First-principles data

We ran DFT (r2SCAN) on As at the Σ7 (321)[$\bar{1}$11] symmetric tilt grain boundary in bcc Mo (substituting on the most compressed Mo site, one solute atom per 0.93 nm²) (remark: this method missed its lab check) and found that its segregation energy from a substitutional site in bulk Mo (negative if bound) is -1.27 eV.